Simulation summary

Ta (Im-3m), Ir migration by the interstitial mechanism; RPBE on r2SCAN geometries (remark: the same calculation in r2SCAN missed its lab check); energy of the highest saddle above the substitutional guest 4.46 eV
cubic W (Pm-3n, no. 223), Liᵢ migration; optB86b-vdW on r2SCAN geometries (remark: the same calculation in r2SCAN missed its lab check); energy of the highest saddle above the substitutional guest 3.50 eV